At the PBE0-D3(BJ) on r2SCAN+rVV10 geometries level, one H2O molecule in MgAl2O4 (amorphous) (lowest-energy site in one cell, centered 2.02 Å from the nearest atom of the pristine glass, shortest contact H–O 1.50 Å) (remark: not checked against measurements; a learned potential made the glass; bonds of the glass change; for the intact gas, which may also react with the glass) shows an E_sol (vs. free gas, < 0 if bound) of -1.19 eV.
At the r2SCAN ΔSCF on r2SCAN+rVV10 geometries level, a surface Ga atom (bonded to 3 O, and to Cl of the adsorbate; 0.1 Å above the adsorbate-free surface's top heavy atom; Ga-O 1.82 to 1.91 Å, Ga-adsorbate Cl 2.22 Å) beside reacted HfCl4 (split into Cl3Hf (on Ga and O) and Cl (on Ga)) on bare β-Ga2O3(010) (coverage 0.73 per nm²) (remark: its lab check passed, but had no case like this; the surface is metastable, as it has a lower form; other products may be lower) shows a Ga 2p3/2 CLS relative to the substrate component of 0.70 eV, a Ga 2p3/2 core-level shift excluding final-state screening, relative to the same line of the substrate of 0.79 eV and a final-state contribution to the Ga 2p3/2 core-level shift relative to the substrate peak of -0.09 eV.
According to rev-vdW-DF2, the reaction ScCp2Cl* → Sc(cyclo[CCHCHCHCH])CpCl* + H* on Al/Sc-terminated Al3Sc(111) precovered with 10.3 Sc per nm² (2.03 nm² cell) (remark: this method missed its lab check on clean surfaces' barriers; the program warned about an electronic state; an adsorbed state may be short-lived; it may split as it lands; the surface itself rearranges) has an ETS − EIS, with the adsorbed reactant as initial state of 0.13 eV.
According to HSE, a W-for-Hf substitution next to an Al-for-Zr substitution (W_Hf–Al_Zr) in ordered Hf0.5Zr0.5O2 (space group Pc) (polar orthorhombic phase, Hf and Zr in alternate (001) planes, charge -1, spin 1, about C1 symmetry, nucleus: W with 7 O at 2.02 to 2.27 Å, part of the defect and with the most spin) (remark: transition-metal guests' couplings missed their lab check; much of the isotropic part may be the PAW potential's error; the PAW potential made test molecules' isotropic parts too large; the orbital term is left out, and may be large; the isotropic part lacks core polarization; in a test radical the isotropic part was over 25% off the all-electron value) has a ¹⁸³W hyperfine tensor principal value of smallest magnitude of -165 MHz, a ¹⁸³W A-tensor principal component with the second-largest absolute value of -189 MHz and a largest-magnitude principal value of the ¹⁸³W hyperfine tensor of -194 MHz.
At the ωB97M-V/C-PCM//B3LYP-D4 level, the aqueous reaction H2O + Sn(OH)3(OSnF2(OH)) → SnF2(OH)2 + Sn(OH)4 (undissociated molecules at 1 mol/L in pure water, no explicit solvent) (remark: checked against only a few measurements) shows a reaction Gibbs energy ΔrG at 25 °C of -11.8 kJ/mol.
At the r2SCAN molecular dynamics level, the recoil ejection of AsH from the surface of GaAs (110) bearing one OH on every topmost Ga atom and one H on every topmost As atom (entire AsH fragment knocked perpendicularly away from the surface, initially held by 3 As–Ga bonds with its As atom 2.08 Å lower than the highest atom, lateral cell area 1.35 nm², 0 K) (remark: not checked against measurements) shows a minimum recoil energy for ejection of 8.43 eV and a recoil-threshold to frozen-atom-removal energy ratio of 1.58.
According to r2SCAN + transition-state theory, interstitial H in amorphous In-Ti-O with an In/Ti atomic ratio of 5/1 (per-site values, averaged) (remark: a learned potential made the glass; not checked against measurements; only 5 of 18 sites gave a value) has a log₁₀ Γ (Γ in s⁻¹), minimum-barrier hop from metal-bonded H to hydroxyl, charge -1, T = 100 °C of 3.5, a log₁₀ Γ (Γ in s⁻¹), minimum-barrier hop from metal-bonded H to hydroxyl, charge -1, T = 250 °C of 6.3 and a log₁₀ Γ (Γ in s⁻¹), minimum-barrier hop from metal-bonded H to hydroxyl, charge -1, T = 400 °C of 7.9.
According to LAK on r2SCAN geometries, an O atom (bonded to 3 In and 1 Ga at 1.88 to 2.61 Å) in amorphous In-Ga-Zn oxide (In:Ga:Zn = 4:1:1) (defect-free, quenched sample 6) (remark: such values missed their lab check; a learned potential made the glass; the sign means little, as η is near 1) has a ¹⁷O QCC (C_Q) of 1.82 MHz.
At the r²SCAN level, an In atom (bonded to 5 O; 3.51 Å from the defect) at an O vacancy holding one H (charge -1; as H on metal; the missing O was bonded to 2 In and 2 Zn; nearest metals Zn at 1.7 Å, In at 2.2 Å, Zn at 2.3 Å, In at 2.6 Å and Zn at 3.7 Å) in amorphous In-Ga-Zn oxide (In:Ga:Zn = 3:1:1) (remark: not checked against measurements; a learned potential made the glass; it may ionize in a larger cell; metals trap two of the electrons, and in HSE06 such forms are almost never as stable as charge +1; without the cell's charged background, about 0.2 eV higher per unit of positive charge; with the core hole its sign may differ) shows an initial-state In 1s core-level shift (CLS) from the mean In binding energy in the defect-free film of 0.02 eV and a change in the atom's initial-state In 1s binding energy on introducing the defect of -0.29 eV.
At the r2SCAN ΔSCF on r2SCAN+rVV10 geometries level, a surface Hf atom (bonded to 6 O, and to S of the adsorbate; 1.9 Å below the adsorbate-free surface's top heavy atom) beside reacted H2S (split into SH (on Hf) and H (on O)) on hydroxylated m-HfO2(-111) termination (per nm²: 2.3 terminal OH, 2.3 μ-OH, 2.3 H2O) (surface coverage 0.76 nm⁻²) (remark: its lab check passed, but had no case like this; its calibration, in a metal, may not carry over; other products may be lower; less sure for a transition metal in a compound) shows a binding energy Eb of the hafnium 4f7/2 level with respect to the vacuum level of the surface without adsorbates (calibrated to one measured line) of 21.00 eV.
According to r2SCAN on HSE06 geometries, a Li-for-Al substitution next to a C-for-N substitution (Li_Al–C_N) in wurtzite aluminum nitride (space group P6_3mc) (charge 0, spin 1/2, about Cs symmetry, nucleus: C with 1 N at 1.55 Å and 4 Al at 1.90 to 2.27 Å, part of the defect and with the most spin) (remark: this charge is never the stable one; in a test radical the isotropic part was over 25% off the all-electron value) has an isotropic ¹³C hyperfine coupling constant of 104 MHz and a dipolar part of the ¹³C hyperfine interaction, (A∥ − A_iso)/2 of 57.0 MHz.
According to r2SCAN-D4//rev-vdW-DF2, the reaction 2 HgI2(s) = Hg2I4(g) (layered, space group I41/amd, Z = 8 per primitive cell) (remark: the same calculation in rev-vdW-DF2 missed its lab check on differences between like compounds) has an energy of sublimation in the static-lattice approximation of 124.9 kJ/mol and a latent heat of sublimation at 298 K of 119.9 kJ/mol.
At the HSE level, a N vacancy defect next to a Sc-for-Ga substitution (Vac_N–Sc_Ga) in wurtzite gallium nitride (space group P6_3mc) (charge +2, spin 1/2, about Cs symmetry, nucleus: Sc with 3 N at 2.02 to 2.05 Å, part of the defect and with the most spin) (remark: transition-metal guests' couplings missed their lab check) shows a smallest-magnitude principal value of the ⁴⁵Sc hyperfine tensor of 149 MHz, an intermediate-magnitude principal value of the ⁴⁵Sc hyperfine tensor of 149 MHz, a ⁴⁵Sc A-tensor principal component of largest magnitude of 207 MHz and a core spin-polarisation part of the isotropic HFCC of scandium-45 of -8.95 MHz.
At the PBEsol at r2SCAN's lattice level, Al on Zn's site next to Li on Zn's site in wurtzite ZnO (space group P63mc) (charge 0, Cs symmetry, local vibrational mode: the highest of 10, mainly a stretch of O-Al) (remark: its lab check passed, but had no case like this) shows a mode frequency (harmonic) of 713 1/cm.
At the rev-vdW-DF2//r2SCAN+rVV10 level, the reaction O-Fe(C5H5)* + H2 → O-FeH* + CpH (co-reactant's ligand exchange; following O-H* + FeCp2 → O-Fe(C5H5)* + CpH; the grafted Fe is bonded to one O and one OH of the surface) on α-cristobalite SiO2(101) with 4.9 single silanols per nm² (1.63 nm² cell) (remark: r2SCAN+rVV10 missed its lab check on barriers) shows an Ea (relative to the adsorbed state) of 1.01 eV, a transition-state energy relative to the separated reactants of 1.00 eV, an Ea,rev (from adsorbed products) of 0.75 eV and a max(Ej − Ei) over all states i and later states j of the reaction path, including the desorbed state of 1.28 eV.
At the r²SCAN level, iodine trapped by the rhodium vacancy in RhSi (rhodium silicide) (space group Pnma) (I coordination: 5 Rh + 5 Si, one Si shifted from Si site to Rh site, includes vacancy creation, reference states: gaseous I2 for I, pure element for removed Rh) (remark: not checked against measurements) shows a solution energy without ZPE correction of 6.20 eV and a zero-point-corrected energy of solution ΔE_sol of 6.22 eV.
According to r2SCAN with semicore states, an In atom (bonded to 4 O at 1.98 to 2.05 Å) in amorphous In-Ga oxide (In:Ga = 2:1) (defect-free, quenched sample 6) (remark: such values missed their lab check, which had only other elements; a learned potential made the glass; the sign means little, as η is near 1) has a QCC C_Q for In-115 of 227 MHz.
According to PW6B95-D3(BJ)//ωB97X-D3(BJ), the reaction of WO(CH3O)Cl3 with CH3OH to form WO(CH3O)2Cl2 and HCl in the gas phase (remark: the same calculation in ωB97M-V missed its lab check on transition metals' reaction enthalpies) has a ΔH of reaction at 298 K of -25.2 kJ/mol.
At the HSE06 on r2SCAN geometries level, F-43m 3C-SiC with Ti impurities filling 3.12% of the Si sites (N_Ti = 1.5×10²¹ cm⁻³) (neutral dopants arranged periodically, fixed undoped r2SCAN cell, without spin-orbit interaction) (remark: not checked against measurements) shows a VBM shift upon doping, with host-core alignment of -0.105 eV, a fraction of spectral weight preserved at the valence band edge of 97 %, a Ti character at the top of the valence band of 2.3 %, an EC(doped) − EC(undoped) with the host cores aligned of -0.003 eV, a fraction of spectral weight preserved at the conduction band edge of 92 % and a Ti contribution to the conduction band minimum of 6.8 %.
At the PBEsol ΔSCF on r2SCAN+rVV10 geometries level, an N atom (in C8H21N2Si; bonded to 2 C and Si, and to Si of the surface) of reacted SiH2(NEt2)2 (split into C8H21N2Si (on N and Si) and H (on Si)) on β-Si3N4 (0001) surface without adsorbates (surface coverage 0.67 nm⁻²) (remark: its lab check passed, but had no case like this; the surface is metastable, as it has a lower form; other products may be lower) shows a binding energy Eb of the nitrogen 1s level with respect to the vacuum level of the surface without adsorbates (calibrated to one measured line) of 405.99 eV and a N 1s CLS relative to the substrate component of 3.18 eV.
At the HSE06-D3(BJ)//r2SCAN+rVV10 with a ωB97M-V cluster correction level, the etch step (*Ge)SiH2F + HF(g) + H2O(g) → *GeH + H2O(g) + SiH2F2(g) (HF breaking the last Si-Ge back bond, with H2O as the proton's relay) on Ge(111) surface with each topmost Ge atom bonded to one H atom (supercell cross-section 1.25 nm²) (remark: r2SCAN+rVV10 missed its lab check on barriers) shows a forward barrier from the adsorbed state of 0.82 eV, a transition-state energy relative to the separated reactants of 0.11 eV and an Ea,rev (from adsorbed products) of 1.71 eV.
According to r²SCAN, Ga on Si's site next to vanadium (V, which isn't a vacancy) on Si's site in 4H-SiC (space group P63mc) (on the hexagonal site of Si and the quasi-cubic site of Si, net spin 1 μB at charge -1 and 2 μB at charge -2) (remark: the pair isn't bound at some charges; such values missed their lab check) has a PL FWHM (0 K, hole capture, initial charge -2) of 0.40 eV.
At the r2SCAN+rVV10 level, a surface Al atom (bonded to 8 Al, and to Cl of the adsorbate; 0.1 Å above the adsorbate-free surface's top heavy atom) beside reacted ClF3 (split into Cl (on Al) and 3 × F (on Al)) on clean Al(111) (surface coverage 0.91 nm⁻²) (remark: other products may be lower) shows a shortest Al-Al bond distance of 2.73 angstrom, a largest bond length d(Al–Al) of 2.92 angstrom and a surface–adsorbate Al–Cl bond length of 2.42 angstrom.
According to r²SCAN, N on O's site with added H near the interface of amorphous Al2O3 on β-Ga2O3(-201) (depth 1.1 Å in β-Ga2O3 (from interface 1)) (remark: one site in one model; not checked against measurements) has a passivation reaction energy (negative if exothermic) exchanging atoms with H2 molecules (Fermi level at mid-gap of β-Ga2O3) of -1.81 eV.